First-principles data

Crystal  Symmetry  System  experimental value  Functional  Remark  Result
bare Mo(110) slab  -  MoCl5 adsorbed on a full inhibitor layer of thiophene (bound by thiophene → C4H4S*; 2.6 per nm²), less one molecule per cell,, 1.54 nm² cell, gas at 10 Pa  -  transition-state theory on rev-vdW-DF2//r²SCAN+rVV10  not checked against measurements; with estimated vibrations  log₁₀ of the equilibrium fractional surface coverage of the undissociated molecule at 400 °C, reactions excluded 0.0
bare TiN(100) versus amorphous SiO$_{2}$ with 4.1 OH per nm²  -  initial uptake of tricarbonyl(trimethylenemethane)ruthenium after the inhibitor butylamine (100 Pa; a layer with a one-molecule gap in each cell wherever it stays), precursor at 10 Pa  -  transition-state theory on rev-vdW-DF2//r²SCAN+rVV10 (no better than guessing on published processes)  this method missed its lab check on sticking probabilities; first steps on ideal surfaces, not a film's selectivity; one patch of a glass that a learned potential made; the reference surface relaxed to a lower form; the slab has a lower form; this approach missed its lab check on selectivity; uptake on TiN(100) is rough  orders of magnitude in uptake-rate ratio, TiN(100) over SiO$_{2}$, at 150 °C -21.6
amorphous SiO$_{2}$ surface bearing 1.4 free OH groups per square nanometer  -  etch step (*O)2SiF2 + HCl(g) → (*O)SiClF2 + *OH (HCl breaking the Si-O back bond; once the site has reacted with 1 HF), at the Si that starts bonded to F at 1.58, F at 1.58, O at 1.59 and O at 1.60 Å, whose 1.60 Å bond breaks, 1.45 nm² cell  -  r²SCAN+rVV10  one patch of a glass that a learned potential made; one site of one small amorphous model; the surface is metastable, as it has a lower form  calculated energy gap E$_{g}$ of the thin slab with its surface states prior to the reaction 5.88 eV; calculated energy gap E$_{g}$ of the thin slab with its surface states at the transition state 5.72 eV; calculated thin-slab band gap including surface states with the products adsorbed 5.96 eV
non-crystalline HfO$_{2}$ with 6.7 surface OH groups per square nanometer  -  reaction O-[C4H12NSi]* + Hf(MeCp)2Me(OMe) → O-Hf(MeCp)2(OMe)* + [C4H12NSi]Me (Hf(MeCp)2Me(OMe) = methoxo(methyl)bis(methylcyclopentadienyl)hafnium) at a full inhibitor layer of bis(dimethylamino)dimethylsilane (bound by SiMe2(NMe2)2 + H* → SiC4H12N* + C2H7N; 1.7 per nm²), less one molecule per cell,, 1.19 nm² cell  -  r²SCAN+rVV10  not checked against measurements; one patch of a glass that a learned potential made; other bonds change too  adsorbed-product state energy with respect to the isolated reactants -1.36 eV; reaction energy from the separated reactants to the separated products -0.31 eV
the C11b MoSi2(110) / 7.1 C atoms per nm² / C11b MoSi2(110) junction  -  listed from the bottom up, close-packed rows parallel  -  PBEsol + Landauer transport  the same calculation in r2SCAN missed its lab check on sharp joins of pure metals; an idealized interface; sensitive to the cell, as the crystal has few channels; a lower structure may exist  resistance–area product (RA) 7.37 fΩ m²; average probability of electron reflection 47.2 %; ballistic Landauer conductance per unit area 0.06401 ×10¹⁵ S/m²
bare W(110) slab  -  reaction HfCp(NMe2)3 → Hf(C5H5)(NMe2)2* + NMe2* (HfCp(NMe2)3 = (cyclopentadienyl)tris(dimethylamido)hafnium) at a full inhibitor layer of 3-hexyne (bound by hexyne → C6H9* + ½ H2; 3.4 per nm²), 1.48 nm² cell  -  optB88-vdW//r²SCAN+rVV10  not checked against measurements; from a constrained structure, not a true saddle; the inhibitors move aside, over an unknown barrier  apparent activation energy relative to the separated reactants 4.02 eV; surface reaction barrier starting from the adsorbed state 5.02 eV; ΔE$_{TS}$, inhibited minus uninhibited surface, each at its best site 6.25 eV
1.56 at.% P-substituted Ge (Fd-3m, impurity density 6.8×10²⁰ cm⁻³)  -  periodic array of neutral dopants, at the undoped r2SCAN lattice, no spin-orbit coupling, conduction band edge taken at L  -  LAK on r²SCAN geometries  not checked against measurements  dopant-induced shift of the lowest CBM sublevel -0.318 eV; Bloch spectral weight of the lowest-lying level of the split CB edge 16 %; ΔE$_{C}$ on doping, 2nd-lowest sublevel of the split edge -0.062 eV; spectral weight of the second-lowest CBM-derived level 72 %; energy shift due to doping of the third-lowest-lying level of the split conduction band bottom 0.003 eV; spectral weight of the third-lowest level into which the conduction band edge splits 8 %
one C atom on free-standing graphene with a single C vacancy  -  -  -  r²SCAN+rVV10  r2SCAN+rVV10 missed the one such barrier measured; the atom falls into the opening, which then holds it; changing places with one of the sheet's atoms may be far easier  permeation barrier across the sheet relative to the landing site 0.00 eV
free-standing pristine monolayer InSe  -  -  -  r²SCAN+rVV10  -  in-plane lattice constant 4.010 Å
the gas-phase reaction ZrF4(C2H4) → ZrF4 + C2H4  -  -  -  a collision-limit estimate on r²SCAN-D4//PBE0-D3(BJ)  not checked against measurements  log₁₀ of the upper-bound high-pressure-limit rate coefficient in s⁻¹ at 200 °C 12.8
polar orthorhombic (Pca21) ZrO2 with Sc on 6.25% of the cation sites and Ta on 6.25% of the cation sites  -  stress-free, one quasi-random Zr28Sc2Ta2O64 cell, lowest unconstrained path found for polarization reversal in 32 formula units  -  r²SCAN+rVV10  not checked against measurements  energy barrier to polarisation reversal, ΔE$_{b}$ 41.6 meV per formula unit
gaseous N,N'-dimethyl-2,4-pentanediimine (enamine) (Hnacnac)  -  C atom (bonded to 3 H and C; C-C 1.51 Å), isolated molecule  -  r²SCAN on r²SCAN+rVV10 geometries  -  atoms-in-molecules (AIM) charge on C in the ground state 0.00 e; Bader charge of C with the core hole (hole charge included) -1.12 e
clean Si(111)-2×2 with adatoms  -  band of the symmetric Sn-H stretch of SnH3 bonded to Si (one mode per cell) at the reacting site after the step SnH4(g) → SnH3* + H* (at an adatom and the nearest rest atom (bare Si and bare Si)), 1.5 nm² cell  -  r²SCAN+rVV10  the product may have lower forms  mean bond length ⟨r⟩ of the stretching bonds 1.713 Å; Cartesian interatomic force constant along the bond 12.5 eV/Å²
borophosphosilicate glass with three B and two P to 14 Si (modelled as Si28B6P4O75)  -  reaction P=O + NH3 → P(NH2)-OH of one molecule with one P=O bond, at one 1.45 Å bond picked for a low transition state, with the attacked P bonded to O at 1.45, O at 1.56, O at 1.57 and O at 1.58 Å, and the double bond's O to P at 1.45 Å, the 1st of 2 such  -  r²SCAN+rVV10  this method missed its lab check on reaction energies; the glass is a bond-switching model  Gibbs free energy of reaction at 25 °C with each gas at 1 bar 0.99 eV; Gibbs free energy of reaction at 400 °C with each gas at 1 bar 1.62 eV; Gibbs free energy of reaction at 900 °C with each gas at 1 bar 2.41 eV
yttrium-doped ZrO$_{2}$ in the polar Pca2_1 phase, Y on 6.25% of cation sites with compensating V_O on 1.56% of O sites  -  (001) film at -1% biaxial strain, one quasi-random Zr30Y2O63 cell, single domain, axis 1 the long one and 3 along the polarization as counted from fluorite  -  r²SCAN+rVV10  not checked against measurements  substrate-clamped piezoelectric constant d$_{33}$,f in the out-of-plane direction -3.22 pm/V
interstitial hydrogen in low-density amorphous InGaZnO$_{4}$ (5.53 g/cm³)  -  168-atom sample no. 1  -  DD-PBE0 + transition-state theory with r²SCAN prefactors  a learned potential made the glass; the activation energy is too high, to judge by measurements  lg(D / cm² s⁻¹) at 100 °C, Fermi level at E$_{C}$, with trapping at charge -1 -18.7; lg(D / cm² s⁻¹) at 200 °C, Fermi level at E$_{C}$, with trapping at charge -1 -14.7; lg(D / cm² s⁻¹) at 300 °C, Fermi level at E$_{C}$, with trapping at charge -1 -12.1; lg(D / cm² s⁻¹) at 400 °C, Fermi level at E$_{C}$, with trapping at charge -1 -10.3
CH$_{2}$C* → CH$_{2}$* + C* step on the Al-terminated (001) facet of θ-CuAl$_{2}$  -  -  -  rev-vdW-DF2  -  C–C separation in the transition state of the bond undergoing scission 2.33 Å; modulus of the imaginary harmonic frequency of the transition structure on a rigid slab 312 1/cm; net charge on the adsorbate at the saddle point (Bader partitioning) -3.10 e; zero-point energy correction to the forward activation energy -0.08 eV
non-crystalline Ga$_{2}$O$_{3}$  -  O atom (neighbours Ga at 1.83 Å (which has 4 O), Ga at 1.93 Å (5 O), Ga at 1.96 Å (4 O); 1.99 Å from the defect) at an O vacancy (charge +1; the missing O was bonded to 3 Ga; nearest metals Ga at 1.6 Å, Ga at 1.9 Å, Ga at 2.3 Å, Ga at 3.0 Å and Ga at 3.7 Å)  -  r2SCAN meta-GGA  not checked against measurements; a learned potential made the glass; this form is never the stable one in HSE06  ¹⁷O a$_{iso}$ -66.3 MHz; oxygen-17 principal hyperfine parameter A of smallest magnitude -56.2 MHz; intermediate-magnitude ¹⁷O A-tensor principal component -56.6 MHz; ¹⁷O hyperfine coupling A$_{zz}$ (largest-magnitude principal value) -86.2 MHz
gas-phase reaction Hf(CH3O)3Cp + SiF(OH)(OSiH3)2 → Hf(OSiF(OSiH3)2)(CH3O)3 + CpH  -  second reactant: a molecular model of a silanol beside a fluoride; surface modeled: silica  -  ωB97M-V//ωB97X-D3(BJ)  not checked against measurements  ΔH‡(298 K) relative to separated reactants on the singlet surface 16.9 kJ mol⁻¹
alpha-Al2O3  R-3c  interstitial Br, in the lowest form on its migration path  -  HSE06 hybrid DFT  not checked against measurements  relaxation volume of the defect with charge -1, electron chemical potential at the VBM 27.7 Å^3; relaxation volume in charge state -1 with the Fermi level at the conduction band minimum 19.5 Å^3
additional Cl atom in a-Ta$_{2}$N  -  in one cell, at the highest saddle of the easiest endless path, with nearby atoms Ta 2.34, Ta 2.38, Ta 2.46, Ta 2.48, Ta 2.57, N 2.68, Ta 2.77, Ta 2.89 Å away, without zero-point energy  -  r2SCAN meta-GGA  not checked against measurements; for H in metallic glasses such barriers are mostly above the measured ones; a learned potential made the glass  permeation activation energy (per atom, referenced to gas-phase Cl$_{2}$) 3.09 eV
the reaction RuO(chd)* → RuO* + chd* on Ru(10-11)  -  chd: 1,3-cyclohexadiene  -  optB88-vdW//rev-vdW-DF2  this method puts whole depositions too far uphill  ΔE$_{rxn}$ (species adsorbed separately) -0.06 eV
Si–Si oxidation reaction between the HO$_{2}$⁻ anion and the Si(SiH$_{3}$)$_{2}$(OH)–SiH$_{3}$ molecular cluster model of silicon in water  -  2 further explicit waters, etchant at 1 mol/L, multistep oxidation  -  B3LYP-D4/C-PCM  this method missed its lab check  free energy rise between the two structures that determine the ωB97M-V barrier (25 °C) 38.0 kJ mol⁻¹
5-layer stack of MoS2 in AbA CaC AbA BcB CbC stacking  -  sites lettered from the bottom, anions in capitals  -  HSE06 on r²SCAN+rVV10 geometries  not checked against measurements  absolute Γ-point VBM position (referenced to the vacuum above) -5.796 eV; contribution of layer 1 from the bottom to the valence band maximum 3 %; contribution of layer 2 from the bottom to the valence band maximum 15 %; contribution of layer 3 from the bottom to the valence band maximum 36 %; contribution of layer 4 from the bottom to the valence band maximum 37 %; contribution of layer 5 from the bottom to the valence band maximum 9 %
the reaction CH3CHC* → CH2CHC* + H* on Al-terminated Al3Ti(110)  -  -  -  optB88-vdW//rev-vdW-DF2  not checked against measurements  ΔE$_{rxn}$ (species adsorbed separately) 0.30 eV
hexagonal gallium nitride  -  pair made of magnesium replacing gallium and boron replacing gallium, charge -1, atom: N with 1 B at 1.59 Å, 2 Ga at 1.96 to 1.97 Å and 1 Mg at 2.09 Å, 1.6 Å from the defect  -  r2SCAN meta-GGA  -  QTAIM atomic charge of N in the ground state -1.88 e; Bader charge difference Δq of N (defective minus pristine crystal) -0.27 e
gas-phase reaction SnCl3 → SnCl2 + Cl  -  -  -  CCSD(T)//PBE0-D3(BJ)  -  BDE at 298 K 165.5 kJ mol⁻¹
neutral H loss channel in DEA to gaseous GeH$_{2}$(OH$_{2}$) leaving GeH(OH$_{2}$)⁻ as a loosely bound complex  -  -  -  r²SCAN-D4//ωB97X-D3(BJ)  not checked against measurements  thermochemical threshold E$_{th}$(0 K) 1.68 eV
3C-SiC (F-43m) with Sb on 1.56% of the Si sites (7.6×10²⁰ cm⁻³)  -  periodic array of neutral dopants, at the undoped r2SCAN lattice, no spin-orbit coupling  -  HSE06 on r²SCAN geometries  not checked against measurements  free-electron density normalized to the dopant density (n/N$_{dop}$) 1; calculated E$_{g}$ (undoped host) 2.223 eV
bixbyite-type Y$_{2}$O$_{3}$(111) with 9.3 HCl per nm² adsorbed on the clean surface  -  1.94 nm² cell  -  r²SCAN+rVV10  a rebuilt layer, which a real surface needn't reach  no. of broken back bonds (whole cell) 22
restructured bare (0001)-oriented beta-Si$_{3}$N$_{4}$ surface after exchanging 2.0 × 10¹⁴ N atoms/cm² for 3 F apiece  -  1.50 nm² cell  -  r²SCAN+rVV10  a rebuilt layer, which a real surface needn't reach; from a provisional projection  initial-state average ICOHP of the back bonds to N left unbroken, for surface Si that gains 1 added F neighbours -7.50 eV; mean ICOHP of remaining silicon–nitrogen back bonds after the modification at surface Si attached to 1 added F -8.12 eV
diamond-cubic Ge  Fd-3m  Hg on Ge's site, net spin 1 μB at charge -1 and 0 μB at charge -2  Ge (Fd-3m): defect level above the valence band 0.23 eV (for Hg, double acceptor, second level), defect level above the valence band 0.087 eV (for Hg, double acceptor, first level)  HSE06 hybrid DFT  -  (1-/2-) charge transition level above the VBM 0.32 eV; (1-/2-) charge transition level below the CBM 0.47 eV